Calculated properties

Calculations on GaIn₂P₃ (space group Imm2, #44) with DFT (PBEsol) yield a m_e* of 0.07 m0.